With RPBE, we obtain for Pt2PdNiGe4 (Pm) (pressure: 1.5 GPa) a mean density of states in a window of roughly ±0.2 eV centred on E_F of 0.300 states/eV per atom.